{"compound": "monoclinic C8H8BNF2", "space_group": "No. 4", "method": "r2SCAN+D4", "heat of formation [eV/atom]": -0.2}
{"compound": "rock-salt ScN", "space_group": "No. 225", "expt.": "formation enthalpy -75 kcal/mol, or -1.63 eV/atom (298 K)", "method": "HSE06 hybrid DFT", "heat of formation [eV/atom]": -2.1}
{"compound": "orthorhombic Cu3Ca2O5", "space_group": "No. 65", "method": "r2SCAN+U", "heat of formation [eV/atom]": -1.8}
{"compound": "tetragonal TiHf2O6", "space_group": "No. 136", "method": "r2SCAN+U", "heat of formation [eV/atom]": -3.7}
{"compound": "RhPdIn2", "space_group": "Fm-3m", "method": "r2SCAN+rVV10", "heat of formation [eV/atom]": -0.5}
{"compound": "trigonal CaLiPO4", "space_group": "No. 159", "method": "PBE0", "heat of formation [eV/atom]": -2.8}
{"compound": "La3RhAu5In3", "space_group": "P3m1", "method": "r2SCAN meta-GGA", "heat of formation [eV/atom]": -0.7}
{"compound": "Li5C18As", "space_group": "P-6m2", "method": "r2SCAN meta-GGA", "heat of formation [eV/atom]": -0.1}
{"compound": "orthorhombic Mg2PbO4", "space_group": "No. 55", "method": "r2SCAN meta-GGA", "heat of formation [eV/atom]": -2.1}
{"compound": "DyHfHg2", "space_group": "Fm-3m", "method": "r2SCAN meta-GGA", "heat of formation [eV/atom]": -0.3}
{"compound": "tetragonal HgSiN2", "space_group": "No. 122", "method": "r2SCAN meta-GGA", "heat of formation [eV/atom]": -0.3}
{"compound": "rhombohedral W6ZnO12", "space_group": "No. 148", "method": "r2SCANh", "heat of formation [eV/atom]": -1.9}
{"compound": "tetragonal TaLi3Te4", "space_group": "No. 121", "method": "r2SCAN meta-GGA", "heat of formation [eV/atom]": -0.7}
{"compound": "tetragonal K4Cu3O5B", "space_group": "No. 81", "method": "r2SCAN+U", "heat of formation [eV/atom]": -1.5}
{"compound": "monoclinic Al4Os8Ge3Si6", "space_group": "No. 15", "method": "r2SCAN meta-GGA", "heat of formation [eV/atom]": -0.4}
{"compound": "CrAlSi", "space_group": "I4mm", "method": "r2SCAN meta-GGA", "heat of formation [eV/atom]": -0.1}